quartz-type BPO$_4$ by r2SCAN => density 3.05 g/cm³, energy above competing phases 27 meV/atom, cohesive energy 5.94 eV/atom [lab value: density 3.05 g/cm³ (high-pressure trigonal, quartz form, experimental density)]
Sn$_2$TeS (P2$_1$/m) by r2SCAN+rVV10 => density 5.75 g/cm³, energy above competing phases 37 meV/atom, cohesive energy 3.49 eV/atom
LaNi$_2$GeSb (P4/nmm) by r2SCAN+rVV10 => density 8.09 g/cm³, energy above competing phases 112 meV/atom, cohesive energy 4.85 eV/atom, states at Fermi level 0.68 per eV per atom
Fe$_4$Ir (I4/m) by r2SCAN => density 11.10 g/cm³, energy above competing phases 5 meV/atom, cohesive energy 5.28 eV/atom, states at Fermi level 0.43 per eV per atom
Pt$_2$Te$_3$ (R$\bar{3}$m) by rev-vdW-DF2 => density 10.61 g/cm³, energy above competing phases -2 meV/atom, states at Fermi level 0.29 per eV per atom
Mg$_2$Au (I4/mcm) by r2SCAN => density 6.81 g/cm³, energy above competing phases 63 meV/atom, cohesive energy 2.73 eV/atom, states at Fermi level 0.31 per eV per atom
Sc$_2$VO$_5$ (P1) by r2SCAN => density 4.17 g/cm³, energy above competing phases 4 meV/atom, cohesive energy 6.77 eV/atom
Co8H (P-3m1) by r2SCAN => density 8.99 g/cm³, cohesive energy 4.42 eV/atom, states at Fermi level 0.62 per eV per atom
RbBiZnTe$_3$ (Cmcm) by r2SCAN+rVV10 => density 5.96 g/cm³, energy above competing phases 6 meV/atom, cohesive energy 2.75 eV/atom
LaBiS$_3$ (P2$_1$/m) by r2SCAN+rVV10 => density 5.68 g/cm³, energy above competing phases 45 meV/atom, cohesive energy 4.66 eV/atom
Ca3Zr2O7 (Cmcm) by r2SCAN+rVV10 => density 4.24 g/cm³, energy above competing phases 66 meV/atom, cohesive energy 6.74 eV/atom
BaCu4As3 (P4/mmm) by r2SCAN => density 6.79 g/cm³, energy above competing phases 28 meV/atom, cohesive energy 3.66 eV/atom, states at Fermi level 0.41 per eV per atom
Ga$_4$GeSb$_2$Se (I$\bar{4}$2m) by r2SCAN+rVV10 => density 5.39 g/cm³, energy above competing phases 27 meV/atom, cohesive energy 3.31 eV/atom
Zn$_3$In$_2$O$_6$ (R3m) by r2SCAN => density 6.19 g/cm³, energy above competing phases 84 meV/atom, cohesive energy 4.04 eV/atom
YTa3O9 (P21/m) by r2SCAN => density 8.48 g/cm³, energy above competing phases 2 meV/atom, cohesive energy 7.43 eV/atom
CaScPd$_2$ (P4/mmm) by r2SCAN => density 6.27 g/cm³, energy above competing phases -5 meV/atom, cohesive energy 4.39 eV/atom, states at Fermi level 0.53 per eV per atom
SrMnCl4 (P2/c) by r2SCAN+U+rVV10 => density 3.13 g/cm³, energy above competing phases 26 meV/atom
Pd$_5$Ag$_4$ (I4/mmm) by r2SCAN => density 11.21 g/cm³, energy above competing phases 10 meV/atom, cohesive energy 3.61 eV/atom, states at Fermi level 0.46 per eV per atom
rock salt PaC by r2SCAN+rVV10 => density 12.37 g/cm³, energy above competing phases -52 meV/atom, cohesive energy 7.86 eV/atom, states at Fermi level 0.76 per eV per atom
Pd$_3$Bi$_2$S$_2$ (C2/m) by r2SCAN+rVV10 => density 9.12 g/cm³, energy above competing phases 12 meV/atom, cohesive energy 3.88 eV/atom, states at Fermi level 0.29 per eV per atom
NiBe$_4$Al (F$\bar{4}$3m) by r2SCAN => density 3.74 g/cm³, energy above competing phases -31 meV/atom, cohesive energy 4.21 eV/atom, states at Fermi level 0.21 per eV per atom
Ga$_2$AlAsTe$_3$ (P1) by r2SCAN => density 5.09 g/cm³, energy above competing phases 42 meV/atom, cohesive energy 3.14 eV/atom
Co$_4$InO$_8$ (F$\bar{4}$3m) by r2SCAN+U => density 5.82 g/cm³, energy above competing phases 110 meV/atom
KGaTe (Imma) by HSE06 => density 3.42 g/cm³
Nowotny–Juza LiMgAs by r2SCAN => density 3.01 g/cm³, energy above competing phases -88 meV/atom, cohesive energy 2.95 eV/atom
Sc2ZnS (Cmcm) by r2SCAN => density 4.21 g/cm³, energy above competing phases 21 meV/atom, cohesive energy 4.36 eV/atom, states at Fermi level 0.58 per eV per atom
CaZn2N2 (P-3m1) by r2SCAN => density 5.39 g/cm³, energy above competing phases -95 meV/atom, cohesive energy 3.47 eV/atom
CdTi$_2$O$_5$ (Cmcm) by r2SCAN => density 4.11 g/cm³, energy above competing phases 100 meV/atom, cohesive energy 5.82 eV/atom
RhGa2Si2 (C2/m) by r2SCAN => density 6.32 g/cm³, energy above competing phases 118 meV/atom, cohesive energy 4.33 eV/atom, states at Fermi level 0.21 per eV per atom
RhPt$_3$ (I4/mmm) by r2SCAN => density 19.06 g/cm³, energy above competing phases -2 meV/atom, cohesive energy 5.62 eV/atom, states at Fermi level 1.26 per eV per atom
MgSnAsP (I2$_1$2$_1$2$_1$) by r2SCAN+rVV10 => density 3.97 g/cm³, energy above competing phases 3 meV/atom, cohesive energy 3.37 eV/atom
pyrochlore Sm$_2$Ti$_2$O$_7$ by r2SCAN => density 6.30 g/cm³, energy above competing phases 27 meV/atom